We ran DFT-HSE06 on AcInSe₂ (R3̄m, No. 166) and found that its calculated smallest direct gap is 1.887 eV.

When LaCa₄Mg (P4/mmm, No. 123) is calculated with SevenNet-0 (machine-learned potential) (remark: without LO-TO splitting), the top optical phonon is 169 cm⁻¹.